Bi at the fcc Cu Σ9 (114)[1-10] symmetric tilt GB, solute swapped for a Cu atom 0.6 Å from the plane of the boundary, one per 1.08 nm² of boundary area by r²SCAN (remark: this method missed its lab check) -> segregation energy relative to a substitutional site in bulk Cu (negative = favorable segregation) -0.34 eV